{"compound": "monoclinic Al3AsP2O12", "space_group": "C2", "method": "GGA-PBEsol", "remark": "doubtful", "harmonic mean of the directional hole effective masses [mₑ]": 4.636}
{"compound": "cubic ordered LiTa0.5Nb0.5O3", "space_group": "Fm-3m", "method": "GGA-PBE", "remark": "doubtful", "harmonic mean of the directional hole effective masses [mₑ]": 1.625}
{"compound": "monoclinic InAlO3", "space_group": "C2/m", "method": "GGA-PBEsol", "remark": "doubtful", "harmonic mean of the directional hole effective masses [mₑ]": 5.629}
{"compound": "monoclinic YSc2Al3N6", "space_group": "P2/m", "method": "GGA-PBE", "harmonic mean of the directional hole effective masses [mₑ]": 0.309}
{"compound": "α-SnSe", "space_group": "Pnma", "system": "two-dimensional crystal, 2-layer stack", "method": "optB88-vdW", "remark": "doubtful", "harmonic mean of the directional hole effective masses [mₑ]": 0.310}
{"compound": "triclinic Li3Ga2AlSO5", "space_group": "P1", "method": "GGA-PBEsol", "harmonic mean of the directional hole effective masses [mₑ]": 1.053, "excess enthalpy over a mechanical mixture of C2/m Li3Ga2AlO6 and C2/m Li3Ga2AlS6 [meV/atom]": 95.55}
{"compound": "TaNbFe4Al2", "space_group": "R-3m", "method": "GGA-PBE", "remark": "doubtful: the gap is so narrow that the bands may be inverted", "harmonic mean of the directional hole effective masses [mₑ]": 0.507}
{"compound": "monoclinic ordered SnS0.6Se1.4", "space_group": "Cm", "system": "two-dimensional crystal, 2-layer stack", "method": "PBE+D3(BJ)", "harmonic mean of the directional hole effective masses [mₑ]": 0.327}